A (11-20)-oriented surface of ordered Mg0.25Zn0.75S0.5Se0.5 (P3m1) (thickness t = 8.0 Å) was studied in r2SCAN+D3(BJ)-ATM, where its ionization potential (IP) equals 6.3 eV.
The (110) surface of galena (PbS) (Fm-3m) (4.2 Å film) was studied in HSE06@PBE, where its ionization potential (IP) equals 5.3 eV. When PbS (Fm-3m) is measured, the ionisation energy is 5 eV (photoemission threshold).
Within PBEsol, a sheet of PbTe is found to have an ionization potential (IP) of 4.5 eV.
A (11-20)-oriented surface of ordered Cd0.25Zn0.75S (P3m1) (thickness t = 5.9 Å) was studied in PBE+D3(BJ), where its ionization potential (IP) equals 6.0 eV.
Within r2SCAN, a (11-20)-oriented surface of ordered Sn0.5Ge0.5 (R-3m) (H-capped slab of thickness 6.6 Å) is found to have an ionization potential (IP) of 4.9 eV.
A (110)-oriented surface of boron nitride (F-43m) (thickness t = 3.8 Å) was studied in HSE06@PBE, where its ionization potential (IP) equals 7.2 eV.
The (110) surface of In3PAs2 (C2221) (11.4 Å film) was studied in HSEsol, where its ionization potential (IP) equals 5.4 eV.
A two-dimensional crystal of Bi4Sb2Te9 was studied in r2SCAN, where its ionization potential (IP) equals 5.3 eV.